Simulation summary

| crystal | space group | theory | remark | result |
|---|---|---|---|---|
| molybdenum pentafluoride | C2/m | optB88-vdW//rev-vdW-DF2 | not checked against measurements; has imaginary modes; open d shells are described poorly without a U | harmonic enthalpy of formation at 298 K (from solid Mo and F2 gas at 1 bar) -2.597 eV/atom |
| γ′-AlCu3 | - | rev-vdW-DF2 | - | harmonic enthalpy of formation at 298 K -0.189 eV/atom |
| cementite-type tricobalt carbide | - | r²SCAN+rVV10//rev-vdW-DF2 | not checked against measurements | harmonic enthalpy of formation at 298 K 0.176 eV/atom |
| Rh5B4 | P63/mmc | rev-vdW-DF2 | not checked against measurements; has imaginary modes | harmonic enthalpy of formation at 298 K -0.370 eV/atom |
| cobalt monophosphide | Pnma | r²SCAN+rVV10//rev-vdW-DF2 | not checked against measurements | harmonic enthalpy of formation at 298 K (from solid Co and black phosphorus) -0.539 eV/atom |
| Pt3O4 | Pm-3n | rev-vdW-DF2 | not checked against measurements; open d shells are described poorly without a U | harmonic enthalpy of formation at 298 K (from solid Pt and O2 gas at 1 bar) -0.526 eV/atom |
| Nb5N6 | P63/mcm | r²SCAN+rVV10//rev-vdW-DF2 | not checked against measurements | harmonic enthalpy of formation at 298 K (from solid Nb and N2 gas at 1 bar) -1.352 eV/atom |
| Co5B16 | Pmma | r²SCAN+rVV10//rev-vdW-DF2 | not checked against measurements | harmonic enthalpy of formation at 298 K -0.128 eV/atom |